Computed values

DFT (r2SCAN) gives Sr2Pd2Pt [C2/c] a density of states at the Fermi level with spin-orbit coupling of 0.31 per eV per atom.

r2SCAN+rVV10 gives Tl₄AgPu₃S₈ [R3̄m] a density of states at the Fermi level with spin-orbit coupling of 0.71 per eV per atom.

DFT (r2SCAN) predicts that Y₃RuIn₃Sn₂ [P6̄2m] has a density of states at the Fermi level with spin-orbit coupling of 0.24 per eV per atom.

DFT (r2SCAN) predicts that Cs2BaPb4 [Cmcm] has a density of states at the Fermi level with spin-orbit coupling of 0.20 per eV per atom.

DFT (r2SCAN) gives Ag₁₄AuAl [Amm2] a density of states at the Fermi level with spin-orbit coupling of 0.25 per eV per atom.

DFT (r2SCAN) predicts that LiFePt6 [Fm-3m] has a density of states at the Fermi level with spin-orbit coupling of 0.68 per eV per atom and a cohesive energy Ec including the spin-orbit interaction of 5.00 eV atom⁻¹.

DFT (r2SCAN) predicts that LaNi₂SnN [Cmcm] has a density of states at the Fermi level with spin-orbit coupling of 0.55 per eV per atom.

DFT (r2SCAN) predicts that Au₃As [Pmmn] has a density of states at the Fermi level with spin-orbit coupling of 0.24 per eV per atom.